{"compound": "IrRuO4", "space_group": "Cmmm", "method": "HSE12s", "average volume per atom [Å³ per atom]": 10.2}